Calculated properties

intermetallic Ti$_5$V in P-62m by r2SCAN → E$_{form}$ 0.08 eV/atom
Al$_5$As$_5$GaSb in P3m1, -4.5% biaxial strain in the (0001) plane, other dimensions held by HSE06 (remark: without LO-TO splitting) → highest-frequency Γ mode without LO–TO splitting 431 cm-1
La2Pd2Sn in Immm by PET-OMat-S (machine-learned potential) → E$_{form}$ -0.90 eV/atom
barium rhodium gallium arsenide BaRh$_2$GaAs in I4mm by LDA → average DOS within approximately ±0.2 eV of the Fermi level 0.313 states/eV per atom